Within a constant relaxation time in r²SCAN with spin-orbit coupling, NaNbTe2 (space group P63/mmc) (temperature: 300, doping: 20) is found to have a CRTA Seebeck coefficient α at an n-type carrier density of 10²⁰ cm⁻³ and 300 K of -193 μV K⁻¹ and a Seebeck coefficient at room temperature and a hole concentration of 10²⁰ cm⁻³ in the constant relaxation time approximation of 163 μV K⁻¹.